clean α-Al<sub>2</sub>O<sub>3</sub>(0001), surface Al atom (bonded to 3 O, and to Cl of the adsorbate; 0.4 Å above the adsorbate-free surface's top heavy atom) beside intact adsorbed AlMe2Cl, adsorbed at a surface density of 0.73 × 10¹⁴ per cm² / PBEsol ΔSCF on r²SCAN+rVV10 geometries (remark: its lab check passed, but had no case like this) / Al 2p3/2 core-level shift with respect to the substrate line 0.45 eV